## CH2OH adsorbed on a (110) molybdenum surface already carrying 2.3 acetylacetonate groups per square nanometer, 1.75 nm² cell, acac: acetylacetonate
optB88-vdW//rev-vdW-DF2 results
remark: the same calculation in rev-vdW-DF2 missed its lab check on clean surfaces; the layer has a lower arrangement that the search missed; the clean surface's cell may differ in width
ΔE_ads relative to the clean surface (positive = weaker adsorption): 0.56 eV